r2SCAN+rVV10 predicts that a surface Al atom (bonded to 4 O, and to O of the adsorbate; 1.6 Å below the adsorbate-free surface's top heavy atom) beside intact adsorbed MeOH on hydroxyl-covered α-Al₂O₃(0001) bearing 5.1 bridging and 5.1 terminal OH per nm² (adsorbed at an areal density of 0.73/nm²) (remark: a bond of the surface opens) has a shortest Al–O bond length of 1.73 Å, a d_max(Al–O) of 1.93 Å and a length of the Al-O bond to the adsorbed species of 1.97 Å.